First-principles data

When CaAlSiN3 (Cmc21) is measured, the optical gap is 5.3 eV (powder, absorption edge, approximate, diffuse reflection) and the density is 3.26 g/cm³ (Eu2+-activated phosphor). CASN (No. 9) was studied in DFT-HSE06, where its theoretical direct gap Eg^dir equals 4.77 eV, its ρ equals 3.25 g/cm3 and its signed distance to the hull of all other phases (positive above) equals -18 meV per atom. Within DFT-r2SCAN, Li2Ca2MgSn2Te6 (No. 160) is found to have an elastic shear modulus of 17 GPa and a modulus of elasticity of 44 GPa. Bi2CuO6 (No. 87) was studied in DFT-HSE06, where its theoretical band gap equals 1.21 eV. Within DFT-HSE06, Li8P2Se (No. 71) is found to have an atomic volume of 14.3 Å^3/atom. CuGeAsTe (No. 12) was studied in DFT-r2SCAN, where its enthalpy of formation equals -0.06 eV per atom. Within DFT-r2SCAN, interstitial He in Ni4Ge3P9 (R-3) is found to have a binding energy for single-He insertion of -0.17 eV, a relaxation volume of one He interstitial of 1.0 Å^3 and a change in total magnetic moment of the cell on adding one He atom of 0.00 μB. Within DFT-r2SCAN, CoRhGe2 (Pmc21) is found to have a bulk elastic modulus of 160 GPa. Mo2Ga2C (No. 194) was studied in DFT-r2SCAN, where its surface energy weighted by Wulff facet area fractions equals 1.76 J m-2, its largest {hkl} Wulff area fraction equals 46 %, its flatness of the crystal's equilibrium form equals 1, its elongation ratio of the Wulff shape equals 1.22, its particle sphericity from the Wulff construction equals 0.93 and its E_f of a 5 nm nanoparticle equals 0.054 eV per atom.